First-principles data

formula & symmetry & system & method & remark & result & experiment \\
\hline
copper & Fm-3m, No. 225 & (110) in-plane biaxial strain of +0.5% & r²SCAN & - & density 9.180 g/cm³; mean distance to the nearest neighbour 2.518 Å; shortest distance from Cu to its first shell of neighbours 2.518 Å; longest distance from Cu to its first shell of neighbours 2.541 Å; strain normal to the (110) plane -0.389 % & unstrained Cu (Fm-3m): density 8.93 g/cm³ (wire) \\
MoTiW2S8 & P3m1, No. 156 & - & r2SCAN+rVV10 & - & density 5.789 g/cm³; mean distance to the nearest neighbour 2.409 Å; lattice constant a 3.206 Å; lattice constant c 24.75 Å; mean distance from the S site to its 3 nearest neighbours 2.410 Å & - \\
RuRh4Al5 & P4/mmm & - & r²SCAN & - & density 8.146 g/cm³; mean distance to the nearest neighbour 2.556 Å; lattice constant a 2.981 Å; lattice constant c 14.86 Å; mean distance from the Rh site to its 14 nearest neighbours 2.755 Å & - \\
In3Au2 & P-3m1, No. 164 & - & r²SCAN & - & density 10.55 g/cm³; mean distance to the nearest neighbour 2.811 Å; lattice constant a 4.568 Å; lattice constant c 6.430 Å; mean distance from the Au site to its 11 nearest neighbours 3.168 Å & - \\
ScAgTe2 & P-4m2, No. 115 & - & r²SCAN & - & density 4.983 g/cm³; mean distance to the nearest neighbour 2.803 Å; lattice constant a 4.606 Å; lattice constant c 6.408 Å; mean distance from the Sc site to its 4 nearest neighbours 2.799 Å & - \\
GaCoFeV & F-43m, No. 216 & (001) in-plane biaxial strain of -1.6% & r²SCAN & - & density 8.504 g/cm³; mean distance to the nearest neighbour 2.463 Å; shortest distance from Ga to its first shell of neighbours 2.463 Å; longest distance from Ga to its first shell of neighbours 2.463 Å; strain normal to the (001) plane 2.226 % & - \\
ordered CaCdSi0.5Ge0.5 & Imma, No. 74 & - & r²SCAN & - & density 4.787 g/cm³; mean distance to the nearest neighbour 2.901 Å; lattice constant a 6.203 Å; lattice constant b 6.204 Å; lattice constant c 14.63 Å; mean distance from Ge to its 9 nearest neighbours 3.014 Å & - \\
CuPdLa2 & P4/mmm, No. 123 & - & r²SCAN & - & density 7.595 g/cm³; mean distance to the nearest neighbour 3.164 Å; lattice constant a 3.680 Å; lattice constant c 7.229 Å; mean distance from the La site to its 8 nearest neighbours 3.168 Å & - \\
CuTa3 & Pm-3n, No. 223 & - & r²SCAN & - & density 15.16 g/cm³; mean distance to the nearest neighbour 2.627 Å; lattice constant a 5.103 Å; mean distance from the Cu site to its 12 nearest neighbours 2.853 Å & - \\
CsCl-type strontium telluride & - & - & r²SCAN & - & density 5.258 g/cm³; mean distance to the nearest neighbour 3.534 Å; lattice constant a 4.081 Å; shortest distance from Sr to another atom 3.534 Å & SrTe (rock-salt, Fm-3m): density 4.83 g/cm³ \\
InAuCu & Imma, No. 74 & - & GGA-PBEsol & - & density 11.10 g/cm³; mean distance to the nearest neighbour 2.650 Å; lattice constant a 5.556 Å; lattice constant b 6.766 Å; lattice constant c 5.977 Å; mean distance from the Cu site to its 10 nearest neighbours 2.676 Å & - \\
wurtzite AlAs & P63mc & - & r²SCAN & - & density 3.700 g/cm³; mean distance to the nearest neighbour 2.456 Å; lattice constant a 4.004 Å; lattice constant c 6.587 Å; shortest distance from Al to another atom 2.456 Å & AlAs (F-43m): density 3.79 g/cm³ (298 K) \\
BaK2O2 & P-3m1, No. 164 & - & HSE & - & density 3.773 g/cm³; mean distance to the nearest neighbour 2.647 Å; lattice constant a 4.087 Å; lattice constant c 7.531 Å; mean distance from the K site to its 4 nearest neighbours 2.774 Å & - \\
W2MoB6 & R-3m, No. 166 & - & r²SCAN & - & density 11.14 g/cm³; mean distance to the nearest neighbour 1.945 Å; lattice constant a 5.238 Å; lattice constant c 9.943 Å; mean distance from Mo to its 12 nearest neighbours 2.413 Å; mean distance from W to its 12 nearest neighbours 2.406 Å & - \\
SnSc2ZnN4 & I-4, No. 82 & - & r²SCAN & - & density 4.904 g/cm³; mean distance to the nearest neighbour 2.081 Å; lattice constant a 4.810 Å; lattice constant c 9.661 Å; mean distance from the Sc site to its 4 nearest neighbours 2.094 Å & - \\
Rb3BrI2 & P-3m1 & - & HSE & - & density 3.376 g/cm³; mean distance to the nearest neighbour 3.619 Å; lattice constant a 5.147 Å; lattice constant c 12.65 Å; mean distance from the Rb site to its 6 nearest neighbours 3.645 Å & - \\
PdV2C & R3m, No. 160 & - & r²SCAN & - & density 7.803 g/cm³; mean distance to the nearest neighbour 2.176 Å; lattice constant a 2.882 Å; lattice constant c 19.55 Å; mean distance from the Pd site to its 12 nearest neighbours 2.800 Å & - \\
SrAuAl3 & I4mm & - & r²SCAN & - & density 5.677 g/cm³; mean distance to the nearest neighbour 2.742 Å; lattice constant a 4.340 Å; lattice constant c 11.35 Å; mean distance from the Al site to its first shell of neighbours 2.674 Å & - \\
Sc2Te2S & R-3m & - & r2SCAN+D3(BJ) & - & density 4.845 g/cm³; mean distance to the nearest neighbour 2.776 Å; lattice constant a 3.911 Å; lattice constant c 29.27 Å; mean distance from the Sc site to its 6 nearest neighbours 2.781 Å & - \\
lithium orthothiophosphate & P-43m, No. 215 & - & r²SCAN & - & density 1.909 g/cm³; mean distance to the nearest neighbour 2.200 Å; lattice constant a 5.390 Å; mean distance from the Li site to its 4 nearest neighbours 2.441 Å & - \\
SbAsO4 & I41/a, No. 88 & - & GGA-PBEsol & - & density 5.985 g/cm³; mean distance to the nearest neighbour 1.831 Å; lattice constant a 5.036 Å; lattice constant c 11.41 Å; mean distance from the Sb site to its 8 nearest neighbours 2.391 Å & - \\
ZnAuPd & I4mm, No. 107 & - & r²SCAN & - & density 13.43 g/cm³; mean distance to the nearest neighbour 2.628 Å; lattice constant a 2.947 Å; lattice constant c 10.50 Å; mean distance from the Zn site to its 12 nearest neighbours 2.748 Å & - \\
Na & Im-3m & -2.25% biaxial strain in the (111) plane & r²SCAN & doubtful: the k-mesh, or the interpolation on it, may be too coarse & density 1.042 g/cm³; longest distance from Na to its first shell of neighbours 3.720 Å; strain normal to the (111) plane 1.656 % & unstrained Na (Im-3m): density 0.978 g/cm³ (293 K) \\
Zn6TeS4Se & Cm & - & r²SCAN & - & density 4.697 g/cm³; mean distance to the nearest neighbour 2.372 Å; lattice constant a 6.787 Å; lattice constant b 11.77 Å; lattice constant c 6.436 Å; β of the conventional cell 90.00 ° & - \\